Ti2ZrHfS8 (P3m1, #156) by r2SCAN+D3(BJ) => hole effective mass (harmonic mean over directions) 0.766 m0
BaAu2O2 (I41/amd) by PBEsol+U => hole effective mass (harmonic mean over directions) 0.360 m0
YTeCl (P4/nmm, #129) by DFT-PBEsol => hole effective mass (harmonic mean over directions) 0.328 m0, polycrystalline shear modulus in the Voigt-Reuss-Hill approximation 35.27 GPa, VRH-averaged elastic modulus E 90.55 GPa, elastic stiffness constant C11 101.7 GPa, elastic stiffness constant C12 61.73 GPa
BiCuSrSe3 (P2_1/m, #11) by DFT-r2SCAN (remark: doubtful) => hole effective mass (harmonic mean over directions) 1.275 m0
HgSrF4 (P4/mmm, #123), 1 + 1 superlattice by HLE17 (remark: doubtful) => hole effective mass (harmonic mean over directions) 2.530 m0
AlNaH4 (Cmcm, #63) by DFT (LDA) (remark: doubtful) => hole effective mass (harmonic mean over directions) 0.990 m0
VNbNiO6 (P1, #1) by DFT-HSE06 => hole effective mass (harmonic mean over directions) 1.376 m0, maximum atom-resolved spin moment 1.752 μB
ZrNaO3 (C2/m, #12) by DFT-r2SCAN (remark: doubtful) => hole effective mass (harmonic mean over directions) 6.478 m0
AlCsTe2 (Ama2, #40) by DFT-r2SCAN (remark: doubtful) => hole effective mass (harmonic mean over directions) 1.491 m0
Al5P4As (I-4m2, #119) by DFT (LDA) => hole effective mass (harmonic mean over directions) 0.341 m0
GeSn3S7Se (P3m1) by mTASK => hole effective mass (harmonic mean over directions) 0.539 m0
AgCuTlCsBr3Cl (P1, #1) by DFT (LDA) => hole effective mass (harmonic mean over directions) 1.610 m0
AlRbGeBr6 (P312, #149) by DFT-PBEsol (remark: doubtful: two programs disagree under PBEsol) => hole effective mass (harmonic mean over directions) 3.220 m0
GaCdAsSe (R3m, #160) by LMBJ => hole effective mass (harmonic mean over directions) 0.212 m0
GaCs3F6 (P-1, #2) by WC (remark: doubtful) => hole effective mass (harmonic mean over directions) 4.259 m0
AlIn2PAs2 (Cm, #8) by DFT-PBEsol => hole effective mass (harmonic mean over directions) 0.117 m0